Computed values

[HSE] rhombohedral lanthanum aluminate (R-3c), N_O–Va_Al: binding energy of the complex for EF = Ev + Eg/2 (> 0 is attractive) = -0.88 eV, binding energy of the complex for n-type limit, EF = Ec (> 0 is attractive) = -0.99 eV
[r²SCAN] beta-Ga2O3 (C2/m), vacancy of O next to a vacancy of O (remark: v_O–v_O(+4) is lower with its parts further apart): binding energy of the complex for Va_O^{+2} + Va_O^{+2} → (Va_O–Va_O)^{+4} (> 0 is attractive) = -1.10 eV
[HSE] alpha-alumina, Cl_O–La_Al: binding energy of the complex for p-type limit, EF = Ev (> 0 is attractive) = 0.11 eV, binding energy of the complex for EF = Ev + Eg/2 (> 0 is attractive) = 0.68 eV, binding energy of the complex for neutral defects (> 0 is attractive) = 0.68 eV
[HSE] alpha-quartz GeO2 (P3121), F on O's site next to P on Ge's site: binding energy of the complex for F_O^{+1} + P_Ge^{+1} → (F_O–P_Ge)^{+2} (> 0 is attractive) = -0.55 eV
[HSE] monoclinic HfO2 (P21/c), Ba on Hf's site next to C on O's site (remark: the host may rearrange around Ba_Hf–C_O(+6); Ba_Hf–C_O(+6) may not be converged; the host may rearrange around Ba_Hf(0); the host may rearrange around C_O(+6); C_O(+6) may not be converged): binding energy of the complex for Ba_Hf^{0} + C_O^{+6} → (Ba_Hf–C_O)^{+6} (> 0 is attractive) = 1.89 eV
[HSE] sinoite (disilicon dinitride oxide), C_N–O_N (remark: C_N–O_N(0) is lower with its parts further apart): binding energy of the complex for EF = Ev + Eg/2 (> 0 is attractive) = 0.95 eV, binding energy of the complex for neutral defects (> 0 is attractive) = 2.93 eV
[r²SCAN] diamond cubic silicon, Al_Si–B_Si: binding energy of the complex for Al_Si^{-1} + B_Si^{-1} → (Al_Si–B_Si)^{-2} (> 0 is attractive) = -0.25 eV
[HSE] zircon-type ZrSiO4, F_O–F_O (remark: the host may rearrange around F_O–F_O(-1); the host may rearrange around F_O(-1)): binding energy of the complex for F_O^{-1} + F_O^{0} → (F_O–F_O)^{-1} (> 0 is attractive) = 0.71 eV
[HSE] m-zirconia, Ca_Zr–N_O (remark: Ca_Zr–N_O(+5) may not be converged; the host may rearrange around Ca_Zr(0)): binding energy of the complex for Fermi level at the host's own trapped hole's level (> 0 is attractive) = 1.13 eV